DFT results

HISS predicts that Ge substituting for S (site 2 of 3) in Cu2CdSiS4 (space group Pmn21) (1 in 16) has a calculated max. energy gap near E_F of 1.160 eV and a calculated E_gap (HOMO-LUMO) of 0.853 eV. Experimentally, undoped Cu2CdSiS4 (wurtz-stannite, Pmn21) has a band gap of 2.45 eV (300 K, indirect).